Computed values

With hybrid DFT (HSE06), we obtain for Cs2Mn3S4 [Ibam, No. 72] a calculated band-gap energy of 3.41 eV.
Calculations on AgPt2Se3 [P-3m1, No. 164] with hybrid DFT (HSE06) yield a calculated band-gap energy of 0.56 eV.
With hybrid DFT (HSE06), we obtain for stannite-type CuZn2GaSe4 a calculated band-gap energy of 1.86 eV.
Calculations on antiperovskite Ca3BiN with hybrid DFT (HSE06) yield a calculated band-gap energy of 1.05 eV.
Calculations on ZnAlAsSe [R3m, No. 160] with G0W0 with spin-orbit coupling yield a calculated band-gap energy of 2.66 eV.
Calculations on Fe7Tc(PO4)8 [Pm] with r²SCAN+U yield a calculated band-gap energy of 0.05 eV.
With hybrid DFT (HSE06), we obtain for TlBi3O4Cl2 [Amm2, No. 38] a calculated band-gap energy of 2.40 eV.
With an optimally tuned hybrid with spin-orbit coupling, we obtain for AlSiTe [R-3m, No. 166] a calculated band-gap energy of 1.76 eV.